(101)-oriented alpha-cristobalite SiO2 with 4.9 Q3 Si-OH surface sites per nm², band of the symmetric Si-C stretch of CH3 bonded to Si (mixed with the symmetric Si-O stretch of O bonded to two Si; one mode per cell) at the reacting site before the step O-SiMe3* + Sn(NMe2)4 → O-Sn(NMe2)3* + SiMe3(NMe2) (earlier: SiMe3(NMe2) binds at O-H and loses NMe2 as HNMe2), 1.6 nm² surface cell
functional: GGA-PBEsol
remark: such values missed their lab check in r2SCAN+rVV10; less sure, as it couples to atoms that were held
wave number (harmonic): 586 1/cm